Computed values

[r2SCAN] Mo2Ru3Co3 [P-6m2], neutral Mo vacancy (site 1 of 2), 24-atom cell: mean radial shift ⟨Δr⟩ of the defect's first neighbours (negative if inward) = -0.041 angstrom, greatest distance moved by any host atom = 0.068 angstrom
[PBEsol] perovskite lanthanum titanium trioxide [Pnma], (100) face, 5.6 Å film: E_surf = 1.21 J m⁻²